First-principles data

With r2SCAN, we obtain for the (010) surface of Mg2GeO4 (Pbam) (4.5 Å film) an electron affinity χ of 2.54 eV.

With r2SCAN+rVV10, we obtain for MoRu$_{2}$Co (11$\bar{2}$0) (P$\bar{6}$m2) (film 4.0 angstroms in thickness) a magnetic moment of 0.62 μ_B/atom.

With r2SCAN+D3(BJ)-ATM+SOC, we obtain for the point defect Sb$_{Cu}$ (site 2 of 2) in famatinite-type Cu$_{3}$AsSe$_{4}$ (sublattice concentration 1/12) (remark: doubtful: it includes the strain energy of another functional's geometry) a substitution energy of 1.24 eV.

With HSE06, we obtain for Mg$_{3}$PdAl$_{3}$Sn$_{2}$ (P$\bar{6}$2m) a V/N of 20.0 Å³/atom.

Calculations on Zr$_{5}$Ti$_{3}$Cd$_{4}$Au$_{4}$ (Pm) with r2SCAN yield a density of states within about 0.4 eV of the Fermi energy of 0.653 states/eV per atom and a formation energy referenced to the P21/m phases of Ti$_{2}$CdAu and Zr$_{2}$CdAu of 9.348 meV/atom.

Calculations on Y$_{5}$PtZn$_{4}$ (P4/mmm) with HSEsol yield a density of states within about 0.2 eV of the Fermi energy of 0.593 states/eV per atom.

With LDA, we obtain for AgZnGaS$_{3}$ (010) (Cm) (film 7.6 angstroms in thickness) an IP of 6.06 eV.

Calculations on Bi2Si2O7 (C2/m) with PBEsol yield a calculated band gap of 2.30 eV.

Calculations on the neutral point defect Ag$_{Y}$ in Y$_{3}$Pd$_{3}$Ag$_{2}$ (P6$_{3}$/mcm) (supercell of 32 atoms) with PBEsol yield a density of states within about 0.4 eV of the Fermi energy of 0.589 states/eV per atom.

With HSE06, we obtain for a neutral Rb vacancy in Rb2MgZnF6 (P4/mmm) (30-atom cell) a calculated largest E$_{g}$ near the Fermi energy of 7.186 eV, a calculated electronic gap between occupied and empty levels of 0.105 eV, a M$_{tot}$ per cell of 1 μB and a maximum local spin moment of 0.177 μB.

With r2SCAN, we obtain for Pb$_{2}$CdS$_{3}$ (Immm) a calculated band gap of 0.90 eV.

With r2SCAN+D3(BJ), we obtain for a free-standing 2D crystal of SnWMoS$_{6}$ (Cm) (2-layer) an electron effective mass m* of 1.91 m_e.

Calculations on Y substituting for La in LaNi2Al3 (P6/mmm) (1 in 9) with r2SCAN+SOC yield a substitution energy of -0.33 eV.

Calculations on Ca$_{2}$MgAu (110) (P4/mmm) (film 7.6 angstroms in thickness) with SG4 (remark: doubtful: it includes the strain energy of another functional's geometry) yield a surface energy σ of 0.68 J/m2.

Calculations on the (11-20) surface of CoPdNi4 (P3m1) (5.1 Å film) with HSE06 (remark: doubtful: it includes the strain energy of another functional's geometry) yield a surface energy σ of 1.51 J/m2.

With WC, we obtain for Y$_{2}$Rh$_{2}$Zn (C2/c) (remark: doubtful: it includes the strain energy of another functional's geometry) a formation energy of -0.74 eV per atom.

With PET-MAD-S 1.6 (machine-learned potential), we obtain for Sb substituting for Sn in SrMgAlSn2 (I-4m2) (1 in 10) a substitution energy of -0.48 eV.

Calculations on CdHg$_{2}$Te$_{3}$ (F222) with LDA yield a density of states within about 0.2 eV of the Fermi energy of 0.374 states/eV per atom.

With PBEsol, we obtain for Ca4MgAg3 (P4/mmm) a density of states within about 0.4 eV of the Fermi energy of 0.728 states/eV per atom.

With HSE06, we obtain for Y$_{2}$Fe$_{3}$Si (10$\bar{1}$0) (P6$_{3}$/mmc) (film 8.8 angstroms in thickness) (remark: doubtful: the result may have an error that comes from the set-up or the analysis) a maximum local spin moment of 2.964 μB.

Calculations on TiRhCoSn (110) (F$\bar{4}$3m) (film 4.4 angstroms in thickness) with LDA (remark: not the ground state) yield a magnetic moment of 0.00 μ_B/atom.

With r2SCAN, we obtain for CaAg$_{3}$In (100) (I4mm) (film 6.2 angstroms in thickness) a density of states within about 0.2 eV of the Fermi energy of 0.538 states/eV per atom.

Calculations on a slab model of the (100) surface of W$_{3}$MoC$_{4}$ (t$_{film}$ ≈ 7 Å, surface ∥ parent {11-20}_hex, V replacing the outermost Mo) with HSE06 yield a work function of 4.51 eV.

With PBEsol, we obtain for the neutral point defect V$_{Si}$ in GdSiO (C2/m) (supercell of 24 atoms) a calculated electronic gap between occupied and empty levels of 0.000 eV.